DFT results

rhombohedral ordered CoGe0.25Si0.75 [R3] | GGA-PBEsol | volume 11 Å³/atom
tetragonal CoPt2NiAl4 [I4mm], biaxially strained by +1% in the (001) plane | PET-OMat-S (machine-learned potential) | energy relative to the unstrained cell 0.420 meV/atom | mean in-plane stress, positive in tension 0.521 GPa
GaInAsSb [R3m], +3% uniaxial strain along [0001] | PBEsol+D3(BJ) | volume 28 Å³/atom
hexagonal TaMnFe4 [P-6m2] | MACE-MPA-0 (machine-learned potential) | shear modulus (Hill average) 82.41 GPa | Young's modulus (Hill average) 209.8 GPa | elastic constant C11 266.4 GPa | elastic constant C12 101.3 GPa | elastic constant C13 89.10 GPa | elastic constant C33 295.7 GPa
FePtGeSi [P21] | GGA-PBE (remark: doubtful) | volume 14 Å³/atom
cubic VN [Fm-3m], at 9 GPa | PET-OMat-S (machine-learned potential) (remark: without LO-TO splitting) | top optical phonon 384 cm-1
rhombohedral PbCdTe2 [R-3m] | GGA-PBEsol | lattice constant a 4.406 Å | lattice constant c 21.48 Å | density 7.930 g/cm³ | mean distance to the nearest neighbour 3.067 Å | shortest distance from Cd to its first shell of neighbours 3.021 Å | longest distance from Cd to its first shell of neighbours 3.021 Å
monoclinic HfTi3Si3Ge [Pm] | LDA | density of states within about 0.2 eV of the Fermi level 0.278 states/eV per atom